Calculated properties

GGA-PBEsol gives Zn3HgS3Se (Amm2) an orientationally averaged effective hole mass (harmonic average) of 0.247 m_0.
DFT-LDA predicts that an In substitutional on Ga (In_Ga) in CdGaNO (Pca2₁, orthorhombic) (site fraction 1/8) (remark: doubtful: it includes the strain energy of another functional's geometry) has a substitution energy of 1.41 eV.
r²SCAN0 predicts that a Ge substitutional on O (Ge_O) in ilmenite-type zinc metatitanate (R3̄, rhombohedral) (site fraction 1/24) (remark: doubtful: the cells may differ in a second way, such as a distortion that only some of them made, so their differences needn't come from the stated change) has a computed largest Eg near the Fermi energy of 2.542 eV and a computed ε(lowest unoccupied) − ε(highest occupied) of 2.542 eV. Experimentally, undoped ZnTiO3 (R-3) has a band gap of 3.1 eV.
r²SCAN+D3(BJ) predicts that a Bi substitutional on Sn (Bi_Sn) in HfSnS₄ (C2/m, monoclinic) (site fraction 1/6) has an a-axis length of 11.91 angstrom, a b of 3.663 angstrom, a lattice constant c of 6.449 angstrom, an average distance from the dopant site to its 6 nearest neighbors of 2.734 angstrom and a volume change per atom of 0.263 %.
r2SCAN meta-GGA predicts that the (100) surface of CaMnNiP₂ (I4̄m2, tetragonal) (film thickness 5.7 Å) (remark: doubtful) has a workfunction of 4.03 eV.
r²SCAN+SOC gives neutral antisite Sn on the Ag sublattice (Sn_Ag) (next to 2 Ag, 8 Pd and 2 Sn) in Pd₆Ag₅Sn (P2/m, monoclinic) (24-atom host supercell, chemical potentials taken from the elemental phases) (remark: doubtful: it includes the strain energy of another functional's geometry) an energy of formation of -0.98 eV.
DFT-LDA gives a Co substitutional on Pd (Co_Pd) in PdSn₅ (Fmmm, orthorhombic) (site fraction 1/4) a density of electronic states g(E) within roughly 0.4 eV on either side of the Fermi level of 0.512 states/eV per atom.
DFT-LDA gives the (100) surface of iridium dioxide (P4₂/mnm, tetragonal) (film thickness 4.5 Å) a workfunction of 6.31 eV.
SG4 predicts that TaMo₃Se₆Te₂ (P1, triclinic) has a density of electronic states g(E) within roughly 0.4 eV on either side of the Fermi level of 0.387 states/eV per atom.
r2SCAN meta-GGA predicts that the (101̄0) surface of KAg₂ (P6₃/mmc, hexagonal) (film thickness 14.9 Å) has a workfunction of 2.32 eV.
BEEF-vdW gives the (010) surface of BaMgF4 (Cmc21) (21.9 Å film) (remark: doubtful: it includes the strain energy of another functional's geometry) a specific surface energy of 0.39 J m-2.
r2SCAN meta-GGA gives Au₇Bi (Fm3̄m, cubic) an a-axis length of 8.469 angstrom.